Computed values

Ir3Ni (P4/mmm, tetragonal), (110) slab, 7.6 Å thick | HISS (remark: doubtful: it includes the strain energy of another functional's geometry) | E_surf 3.59 J/m^2